First-principles data

* CuScSrTe3 in P21/m, No. 11: PET-OMAD-S (machine-learned potential) shear modulus (Hill average) 22.57 GPa, Young's modulus (Hill average) 57.09 GPa, Poisson's ratio (Hill average) 0.265, longitudinal speed of sound in a polycrystal 3.500 km/s, transverse speed of sound in a polycrystal 1.980 km/s, elastic Debye temperature 216.3 K